First-principles data

| crystal | symmetry | system | functional | result |
|---|---|---|---|---|
| N2S3O2 | C2/c, monoclinic | under an applied pressure of 8 GPa | r²SCAN+D3(BJ) | distance from S to its farthest first-shell neighbor 1.622 angstrom; volume change -23.28 % |
| Cu2Te2S | C2/m, monoclinic | (001) plane strained biaxially by -3% | r2SCAN | distance from S to its farthest first-shell neighbor 2.558 angstrom; εzz (z normal to the (001) plane) 4.157 % |